Computed values

- zinc-blende GeSi (F-43m), Au interstitial, ordered model, q = +1, without phonon-carrier scattering: r2SCAN + T-matrix and Boltzmann transport (remark: this method missed its lab check on dopants that give free carriers; may not be converged in the phonon mesh; the real, disordered material conducts heat much less well; rough, as an atom is too loosely held to be harmonic) defect density required to reduce the lattice thermal conductivity by 10% at room temperature 5.5e+17 cm⁻³, defect density required to reduce the lattice thermal conductivity by 50% at room temperature 1.4e+19 cm⁻³
- tetragonal rutile SnO2, Cu interstitial, q = +2, S = 1/2, no electron-phonon scattering, orientational average: PBEsol (partly with r2SCAN force constants) + T-matrix and Boltzmann transport (remark: the same calculation in r2SCAN missed its lab check on dopants that give free carriers; the defect's scattering is probably a little low; leaves out scattering by the defect's spin or reorientation) defect density required to reduce the lattice thermal conductivity by 10% at room temperature 1.4e+19 cm⁻³, defect density required to reduce the lattice thermal conductivity by 50% at room temperature 2e+20 cm⁻³
- alpha-Ga2O3 (R-3c), Fe on Ga's site, charge +2, 3 unpaired electrons, no free-carrier scattering, averaged over directions: r2SCAN + T-matrix and Boltzmann transport (remark: this method missed its lab check on dopants that give free carriers; the defect's scattering is probably a little low; leaves out scattering by the defect's spin or reorientation) defect density required to reduce the lattice thermal conductivity by 10% at room temperature 1.1e+20 cm⁻³
- wurtzite InN (P6_3mc), Ta substitutional on In, direction-averaged, defect charge +2, carrier-phonon scattering not included: HSE06 (partly with r2SCAN force constants) + T-matrix and Boltzmann transport (remark: the same calculation in r2SCAN missed its lab check on dopants that give free carriers; the defect's scattering is probably a little low; from a small supercell, whose images affect the defect strongly) defect density required to reduce the lattice thermal conductivity by 10% at room temperature 9.9e+18 cm⁻³, defect density required to reduce the lattice thermal conductivity by 50% at room temperature 1.5e+20 cm⁻³